1. hexagonal InPS2 (P-6m2): PET-MAD-S 1.6 (machine-learned potential) frequency of the lowest Γ-point optical mode (negative values denote imaginary frequencies) -33.15 1/cm